Calculated properties

rev-vdW-DF2 predicts that AlHCp adsorbed on Al/Sc-terminated Al3Sc(111) has a closest Al(ads)–Sc(surf) contact of 2.71 Å, a nearest-neighbour distance from adsorbate Al to surface Al of 2.84 Å, a closest H(ads)–Sc(surf) contact of 1.98 Å, a max. Al-C bond length (adsorbate) of 2.29 Å, a longest carbon-carbon bond length in the adsorbate of 1.43 Å and an internal Al-H bond length of the adsorbate of 1.71 Å.
r2SCAN+rVV10 predicts that a free-standing (01-12) film of 10 cation layers cut from α (corundum, R-3c) Ga2O3 (indexed on a 5.0 × 5.0 × 13.4 Å cell, bare) (remark: not checked against measurements) has a mean effective coordination number CN_eff for cation plane 1 from the top surface and its counterpart from the bottom surface of 4.7, a mean effective coordination number CN_eff for cation plane 2 from the top surface and its counterpart from the bottom surface of 5.7, a mean effective coordination number CN_eff for cation plane 3 from the top surface and its counterpart from the bottom surface of 5.7, a mean effective coordination number CN_eff for cation plane 4 from the top surface and its counterpart from the bottom surface of 5.7 and a mean effective coordination number CN_eff for cation plane 5 from the top surface and its counterpart from the bottom surface of 5.8.